Calculated properties

Calculations on the reaction O-H* + Ir(MeCp)(chd) → O-Ir(MeCp)(chd·H)* (Ir(MeCp)(chd) = (1,3-cyclohexadiene)(methylcyclopentadienyl)iridium) at a full inhibitor layer of (dimethylamino)trimethylsilane (bound by SiMe3(NMe2) + H* → SiC3H9* + C2H7N; 0.7 per nm²) on methylated amorphous SiO₂ with 2.8 × 10¹⁴ Si-CH₃/cm² and 1.4 × 10¹⁴ OH/cm² (SiOCH model) (1.45 nm² supercell, gas pressure 10 Pa) with transition-state theory on r²SCAN+rVV10 (remark: not checked against measurements; one patch of a glass that a learned potential made; the product can fall back, so it assumes a further step that takes 1 s; the slab may have a lower form; with estimated vibrations) yield a lg(r_net / s⁻¹) per site, competing pathways excluded, T = 150 °C of -18.9, a lg(r_net / s⁻¹) per site, competing pathways excluded, T = 250 °C of -16.7 and a lg(r_net / s⁻¹) per site, competing pathways excluded, T = 350 °C of -16.5.